At the HSE06 level, Ga₂SrBr₅Cl [P2₁2₁2₁, no. 19] shows a calculated VBM–CBM gap of 4.46 eV. According to r2SCAN, NiZr₅Sb₃ [P6₃/mcm, no. 193] has a signed spin polarisation of the current (majority +, minority −) of 0.0 %, a lowest intraband plasma frequency over all polarization directions of 2.21 eV, a ħω_p (largest principal component) of 4.46 eV, a ρ × λ of 18.2 10⁻¹⁶ Ω m², a ρ × λ (best axis) of 9.5 10⁻¹⁶ Ω m² and a ρλ along the worst axis of 33.7 10⁻¹⁶ Ω m². According to r2SCAN+rVV10, ThLaN₂Br [C2/m, no. 12] has a r2SCAN BTE 4ph share of heat-carrying phonon scattering at T = 300 K of 8 % and a lattice thermal conductivity along the most conductive direction at 300 K (BTE, r2SCAN) of 10.87 W/mK. According to r2SCAN with the coupling to phonons, RhSr₂LiH₆ [Fm3̄m, no. 225] has an electronic specific heat coefficient γ calculated with r2SCAN of 10.32 mJ/(mol K²). As measured, K2S (Fm-3m) has a formation enthalpy of -380.7 kJ/mol (298 K). According to r2SCAN+rVV10, K₂S [Pnma, no. 62] has a ΔH_f of -1.26 eV atom⁻¹. According to r2SCAN, Ga₄NiLu [Cmcm, no. 63] has a theoretical density of 8.70 g cm⁻³, a decomposition energy (negative if stable) of -2 meV per atom, a cohesion energy of 3.90 eV atom⁻¹ and a density of states at the Fermi level of 0.27 per eV per atom. At the r2SCAN with independent particles and rev-vdW-DF2's gap level, α-ZrNI [Pmmn] shows a high-frequency dielectric constant ε_∞ in the independent-particle approximation of 6.82 and a variation of the optical absorption onset with polarisation of 1.46 eV. At the r2SCAN level, MgAc₂Si₃O₁₀ [P1̄, no. 2] shows a ΔH_f of -3.26 eV atom⁻¹. At the r2SCAN's bands with HSE06's correction to the gap (with spin-orbit coupling) level, Ga₂MgTe₄ [I4̄, no. 82] (temperature: 300, carriers: electrons, doping: 19) shows a calculated E_g (with SOC) of 1.91 eV. According to PBE, Zr₂B₂C [R3̄m, no. 166] has a magnetic moment per atom of 0.00 μB per atom. At the PBEsol level, ScH [P3̄m1, no. 164] shows a square-wire resistivity ρ (w = 8 nm, T = 300 K) of 35.3 μΩ·cm. According to PBE, VMnSe [F4̄3m, no. 216] has an electron effective mass in the lightest direction of 0.41 m₀, an effective electron mass m_n* in the direction of largest mass of 0.41 m₀, a conduction-band density of states effective mass of 0.92 m₀, a splitting between the lowest and next conduction bands at the conduction band minimum of 1.01 eV, a closest approach in energy of the next band to the lowest conduction band in the vicinity of the CBM of 0.89 eV and a hole effective mass in the lightest direction of 0.85 m₀. At the r2SCAN level, ZrCu₂Li₂S₄ [C2/m, no. 12] shows an electronic dielectric constant of 8.18, a lowest zone-centre optical mode frequency of 62 cm^-1, a highest Γ-point phonon frequency including LO–TO splitting of 397 cm^-1 and a mean infrared-active phonon frequency of 95 cm^-1. At the PBEsol, quasi-harmonic to first order level, Be₂NbB₂ [I4/mmm, no. 139] shows an α_L (directional mean, 300 K, PBEsol) of 7.0 10⁻⁶/K, an average α_L (PBEsol, 300–1000 K) of 9.4 10⁻⁶/K, a Grüneisen γ (PBEsol, 300 K) of 1.43, a PBEsol thermal pressure coefficient at 300 K of 4.50 MPa/K, an a-axis thermal expansion coefficient at 300 K (PBEsol) of 7.5 10⁻⁶/K and an α_b (300 K, PBEsol) of 7.5 10⁻⁶/K. According to HSE06+D3, Zn₂SeBr₂ [P4̄m2, no. 115] has a calculated VBM–CBM gap of 3.28 eV. According to r2SCAN+U, CoLi₂F₄ [C2/m, no. 12] (remark: the magnetic order is undecided) has a magnetic moment per atom of 0.43 μB per atom.